Simulation summary

At the r2SCAN level, W substituting for Mo in MgMoN2 (space group P63/mmc) (1 in 8) shows an energy of substitution of -0.1 eV.

At the HSEsol+SOC level, a thin film exposing the (11-20) face of Y$_{2}$PtTe (thickness ≈ 10 Å, indices referred to the ordered cell, Sn substituted for the outermost Pt) shows a calculated band-gap energy of 0.0 eV.

According to HLE17, a two-dimensional crystal of MnIrCl$_{6}$ (space group No. 5) (2-layer stack) has a vacuum work function of 8.5 eV.

At the mBEEF level, In2TiFCl4 (space group P4/mmm) (remark: doubtful: the gap is so narrow that the bands may be crossed or inverted) shows a calculated band-gap energy of 0.1 eV.

According to PBEsol, neutral antisite Ti on the Ga sublattice (site 1 of 2) in Ti$_{2}$Ga$_{5}$ (space group No. 127) (supercell size: 42 atoms, chemical potential limit: Ga-rich) has an E$_{form}$ of 2.6 eV.

At the PBEsol level, P substituting for N (next to 3 In, 1 Sc and 2 Y) in YScInN$_{3}$ (space group No. 10) (1/12 substitution) shows an energy of substitution of 2.3 eV.

At the PET-OMat-S (machine-learned potential) level, neutral antisite Al on the Sr sublattice in SrAlSiN$_{3}$ (space group No. 4) (48-atom supercell, elemental reference states) shows an E$_{form}$ of 1.6 eV.

According to PBEsol, S substituting for O (site 1 of 7) in PbFe$_{2}$P$_{4}$O$_{14}$ (space group No. 2) (1/28 substitution) (remark: not the ground state) has a total spin magnetic moment of the cell of 20 μ_B and a largest local magnetic moment (spin contribution) of 3.950 μ_B.

At the r2SCAN level, ScCo2ZnGe2 (space group P-3m1) shows an E$_{f}$ of -0.4 eV/atom.

According to LDA, a (110)-oriented TiMnRhCo surface (space group No. 216) (film thickness 8.4 Å) has a vacuum work function of 4.8 eV.

According to PET-MAD-S 1.6 (machine-learned potential), Pb$_{2}$CdSeTe$_{2}$ (space group No. 156) has a cell volume per atom of 31 A^3/atom.

According to r²SCAN+rVV10, a neutral missing K atom (site 2 of 3) in K$_{3}$AlO$_{3}$ (space group No. 12) (28-atom supercell, elemental reference states) has an E$_{form}$ of 3.6 eV.

At the LDA level, Ge substituting for In in InAl2As3 (space group Cc) (1 in 8) (remark: doubtful: it includes the strain energy of another functional's geometry) shows an energy of substitution of 1.2 eV.

At the vdW-DF2 level, a (001)-oriented Ta$_{2}$AlO$_{6}$ surface (space group No. 136) (film thickness 13.4 Å) shows a vacuum work function of 5.3 eV.

At the HSE06 level, a (100)-oriented In$_{2}$AlN$_{2}$As surface (space group No. 44) (film thickness 5.5 Å) shows a calculated minimum direct band gap of 1.554 eV.

At the r2SCAN level, a (110)-oriented Nb$_{4}$VIr$_{5}$ surface (space group No. 123) (film thickness 8.0 Å) shows a mean nearest-neighbor separation of 2.636 Å, a z$_{max}$ − z$_{min}$ of the slab's atomic positions of 6.278 Å and a minimum interatomic distance of 2.530 Å.

At the MS-PBEl level, Pt$_{3}$In$_{8}$Ga (space group No. 221) shows a near-Fermi-level density of states (DOS, window half-width ≈ 0.4 eV) of 0.331 states/eV per atom.

At the PET-OMat-S (machine-learned potential) level, neutral antisite Li on the Ta sublattice in LiBa$_{4}$Ta$_{3}$O$_{12}$ (space group No. 229) (40-atom supercell, elemental reference states) shows an E$_{form}$ of 10.9 eV.

At the HSE06 level, Sr$_{3}$CaHf$_{4}$O$_{12}$ (space group No. 6) shows a calculated largest energy gap near the Fermi level of 5.911 eV and a calculated HOMO-LUMO gap of 5.911 eV.

At the TASK level, Zn$_{3}$Cd$_{5}$S$_{8}$ (space group No. 8) shows a calculated band-gap energy of 3.0 eV.

At the r2SCAN level, Mo substituting for Ta (site 2 of 3) in TiTa$_{5}$C$_{3}$ (space group No. 146) (1/20 substitution) shows a near-Fermi-level density of states (DOS, window half-width ≈ 0.4 eV) of 0.379 states/eV per atom.

At the PET-OMat-S (machine-learned potential) level, neutral antisite Ni on the Al sublattice in LaNi$_{2}$Al$_{3}$ (space group No. 191) (36-atom supercell, elemental reference states) shows an E$_{form}$ of 0.7 eV.

According to GAM, a (10-11)-oriented Mg$_{7}$In$_{2}$ surface (space group No. 162) (film thickness 8.1 Å) has a vacuum work function of 3.6 eV.

At the r2SCAN level, a neutral N interstitial in ScTaFe4 (space group F-43m) (24-atom cell, from the pure elements) shows an E$_{form}$ of -0.2 eV.

At the r2SCAN level, a neutral K interstitial in KAgRuF6 (space group P312) (27-atom cell, from the pure elements) shows an E$_{form}$ of -3.1 eV.

At the HSE06 level, AgNbO3 (space group Pm-3m) shows a unit-cell edge length a of 3.950 Å, a density of 6.701 g/cm³, a mean nearest-neighbor separation of 2.139 Å and an average bond length from Nb to its 6 closest atoms of 1.975 Å. Experimentally, it has a = 3.96 Å (cubic Pm-3m, 903 K). Experimentally, AgNbO3 (phase not stated) has a density of 6.8 g/cm³ (theoretical (X-ray) density).

According to r²SCAN+rVV10, a neutral missing Ga atom (site 2 of 2) in CrGa$_{2}$AlO$_{6}$ (space group No. 146) (40-atom supercell, elemental reference states) has an E$_{form}$ of 6.2 eV.

At the HSE06 level, YBiO$_{3}$ (space group No. 161) shows a cell volume per atom of 16 A^3/atom.

According to PBEsol, V$_{4}$SeS$_{3}$ (space group No. 6) has a calculated band-gap energy of 0.0 eV.

According to HSE06, a neutral missing In atom (9-fold site) in PtIn$_{5}$ (space group No. 140) (calculated in a cell of 24 atoms) (remark: doubtful) has a near-Fermi-level density of states (DOS, window half-width ≈ 0.4 eV) of 0.291 states/eV per atom.

According to MS0, neutral antisite Sn on the Se sublattice (next to 3 Ge and 3 Sn) in Sn$_{3}$Ge$_{4}$Se$_{2}$Te$_{5}$ (space group No. 8) (calculated in a cell of 42 atoms) has a calculated HOMO-LUMO gap of 0.000 eV.

At the LDA level, a neutral missing Sn atom (site 2 of 2) in Ca$_{9}$Sn$_{3}$O$_{2}$ (space group No. 164) (calculated in a cell of 28 atoms) shows a calculated HOMO-LUMO gap of 0.000 eV.